First-principles data

1. AgZn<sub>5</sub> in Cmmm, No. 65: r²SCAN density ρ 8.233 g/cc, average nearest-neighbor distance 2.695 angstrom, unit cell dimension a 3.868 angstrom, b-axis length 11.82 angstrom, cell parameter along the c axis 3.837 angstrom, minimum Ag–neighbor distance d<sub>min</sub> 2.724 angstrom
2. VC in P6<sub>3</sub>/mmc, No. 194, relaxed from the NiAs structure type: GGA-PBEsol density ρ 5.693 g/cc, average nearest-neighbor distance 2.097 angstrom, unit cell dimension a 2.884 angstrom, cell parameter along the c axis 5.097 angstrom, minimum V–neighbor distance d<sub>min</sub> 2.097 angstrom; vs measured: VC (Fm-3m): density 5.77 g/cm³ (specific gravity)
3. KBaP in F-43m, No. 216: HSE06 density ρ 3.098 g/cc, average nearest-neighbor distance 3.305 angstrom, unit cell dimension a 7.633 angstrom, P-site bond length averaged over the 8 nearest neighbours 3.305 angstrom
4. SbAl<sub>4</sub>N<sub>2</sub>As<sub>3</sub> in I-4m2, No. 119: r²SCAN density ρ 4.487 g/cc, average nearest-neighbor distance 2.192 angstrom, unit cell dimension a 3.330 angstrom, cell parameter along the c axis 32.20 angstrom, Sb-site bond length averaged over the 4 nearest neighbours 3.066 angstrom
5. Sn<sub>2</sub>SSe<sub>3</sub> in P3m1, No. 156: r2SCAN+D3(BJ) density ρ 5.748 g/cc, average nearest-neighbor distance 2.724 angstrom, unit cell dimension a 3.733 angstrom, cell parameter along the c axis 12.12 angstrom, Sn-site bond length averaged over the 6 nearest neighbours 2.733 angstrom
6. Ba<sub>2</sub>TlSbO<sub>6</sub> in Fm-3m, No. 225, under biaxial strain of -1.5% in the (001) plane: HSE06 density ρ 7.947 g/cc, average nearest-neighbor distance 2.184 angstrom, shortest Tl nearest-neighbour distance 2.170 angstrom, longest Tl–neighbour distance in the first coordination sphere 2.268 angstrom, out-of-plane strain ε<sub>⊥</sub> for the (001) orientation 1.261 %
7. Ag₄Zn₂TiGeS₈ in C2: r²SCAN density ρ 4.513 g/cc, average nearest-neighbor distance 2.333 angstrom, unit cell dimension a 8.095 angstrom, b-axis length 10.53 angstrom, cell parameter along the c axis 8.105 angstrom, lattice angle β of the conventional cell 90.04 °
8. Sr<sub>3</sub>Sb<sub>2</sub>O<sub>4</sub>Te<sub>2</sub> in R-3m, No. 166: rVV10 density ρ 5.719 g/cc, average nearest-neighbor distance 2.692 angstrom, unit cell dimension a 3.846 angstrom, cell parameter along the c axis 56.15 angstrom, Sb-site bond length averaged over the 6 nearest neighbours 2.799 angstrom
9. Na<sub>2</sub>Au<sub>2</sub>SeS<sub>5</sub> in C2, No. 5: HSE06 density ρ 4.305 g/cc, average nearest-neighbor distance 2.324 angstrom, unit cell dimension a 6.624 angstrom, b-axis length 11.08 angstrom, cell parameter along the c axis 7.143 angstrom, lattice angle β of the conventional cell 92.41 °
10. Cs₂Se₄U in I4/mmm: r²SCAN density ρ 5.098 g/cc, average nearest-neighbor distance 2.960 angstrom, unit cell dimension a 5.449 angstrom, cell parameter along the c axis 17.99 angstrom, average distance from the Se site to the atoms in its nearest-neighbour shell 2.683 angstrom
11. GaAlN<sub>2</sub> in C2/m, No. 12: r²SCAN density ρ 4.409 g/cc, average nearest-neighbor distance 1.747 angstrom, unit cell dimension a 11.31 angstrom, b-axis length 3.117 angstrom, cell parameter along the c axis 5.397 angstrom, lattice angle β of the conventional cell 99.14 °
12. NbV2Sb in Ama2: r²SCAN density ρ 8.172 g/cc, average nearest-neighbor distance 2.586 angstrom, unit cell dimension a 5.035 angstrom, b-axis length 7.121 angstrom, cell parameter along the c axis 7.176 angstrom, Sb-site bond length averaged over the 12 nearest neighbours 2.824 angstrom
13. Ba<sub>2</sub>Fe<sub>2</sub>OSe<sub>2</sub>H<sub>2</sub> in I4/mmm, No. 139: r²SCAN density ρ 5.474 g/cc, average nearest-neighbor distance 2.467 angstrom, unit cell dimension a 4.172 angstrom, cell parameter along the c axis 19.60 angstrom, H-site bond length averaged over the 8 nearest neighbours 2.788 angstrom
14. Mn2Fe3Sn3 in Pmmm: r²SCAN density ρ 8.061 g/cc, average nearest-neighbor distance 2.750 angstrom, unit cell dimension a 3.975 angstrom, b-axis length 3.994 angstrom, cell parameter along the c axis 8.221 angstrom, Sn-site bond length averaged over the 12 nearest neighbours 2.878 angstrom
15. InAlSbAs in Pmm2, No. 25: r²SCAN density ρ 4.890 g/cc, average nearest-neighbor distance 2.590 angstrom, unit cell dimension a 4.305 angstrom, b-axis length 4.352 angstrom, cell parameter along the c axis 6.135 angstrom, Sb-site bond length averaged over the 4 nearest neighbours 2.720 angstrom
16. Nb<sub>2</sub>HfO<sub>6</sub> in C2/c, No. 15: r²SCAN density ρ 7.062 g/cc, average nearest-neighbor distance 1.995 angstrom, unit cell dimension a 16.05 angstrom, b-axis length 4.814 angstrom, cell parameter along the c axis 5.633 angstrom, lattice angle β of the conventional cell 96.02 °
17. CoFe<sub>2</sub>Ni<sub>5</sub> in Cmmm, No. 65: GGA-PBEsol density ρ 9.099 g/cc, average nearest-neighbor distance 2.446 angstrom, unit cell dimension a 4.900 angstrom, b-axis length 7.046 angstrom, cell parameter along the c axis 4.906 angstrom, Co-site bond length averaged over the 12 nearest neighbours 2.463 angstrom
18. P in I4/mmm, No. 139: rev-vdW-DF2 density ρ 3.309 g/cc, average nearest-neighbor distance 2.383 angstrom, unit cell dimension a 2.383 angstrom, cell parameter along the c axis 5.474 angstrom, P-site bond length averaged over the 4 nearest neighbours 2.383 angstrom; vs measured: P (white (cubic), I-43m): density 1.82 g/cm³
19. Ir3PtCu2 in P4mm: r²SCAN density ρ 18.29 g/cc, average nearest-neighbor distance 2.606 angstrom, unit cell dimension a 2.733 angstrom, cell parameter along the c axis 10.92 angstrom, Pt-site bond length averaged over the 12 nearest neighbours 2.756 angstrom
20. Ti<sub>2</sub>CoAg in I4/mmm, No. 139: GGA-PBEsol density ρ 7.424 g/cc, average nearest-neighbor distance 2.572 angstrom, unit cell dimension a 3.880 angstrom, cell parameter along the c axis 15.60 angstrom, Ag-site bond length averaged over the 4 nearest neighbours 2.682 angstrom
21. SrLaVO<sub>4</sub> in Cmcm, No. 63: r²SCAN density ρ 6.024 g/cc, average nearest-neighbor distance 2.116 angstrom, unit cell dimension a 5.454 angstrom, b-axis length 12.62 angstrom, cell parameter along the c axis 5.471 angstrom, minimum V–neighbor distance d<sub>min</sub> 1.931 angstrom
22. F₆K₂LaNa in P4/mcc: HSE06 density ρ 3.190 g/cc, average nearest-neighbor distance 2.403 angstrom, unit cell dimension a 6.249 angstrom, cell parameter along the c axis 9.441 angstrom
23. Co2Ni3Al4 in Pmmm: GGA-PBEsol density ρ 5.290 g/cc, average nearest-neighbor distance 2.375 angstrom, unit cell dimension a 4.028 angstrom, b-axis length 4.029 angstrom, cell parameter along the c axis 7.773 angstrom, Ni-site bond length averaged over the 10 nearest neighbours 2.435 angstrom
24. Al<sub>3</sub>NiRu in P3m1, No. 156: r²SCAN density ρ 5.497 g/cc, average nearest-neighbor distance 2.480 angstrom, unit cell dimension a 4.087 angstrom, cell parameter along the c axis 5.028 angstrom, Ru-site bond length averaged over the 11 nearest neighbours 2.601 angstrom